Calculated properties

A neutral phosphorus vacancy (VP) (site 3 of 5) in As1 Ga2 In4 P5 (Cm) (36 atoms per supercell, pure elements as reference) was studied in MACE-MPA-0+D3(BJ) (machine-learned potential), where its formation energy equals 1.4 eV.